Simulation summary

1. Sc5AlN6 (No. 12): DFT (PBEsol) minimum optical phonon frequency ω_min at the Γ point (imaginary modes negative) 177.9 cm-1